r²SCAN+rVV10 predicts that Sc3RhAl3Ge2 (P-62m) has an incompressibility of 115 GPa.

r²SCAN+rVV10 predicts that Zn2Sn2AsP3 (C2) has an incompressibility of 73 GPa.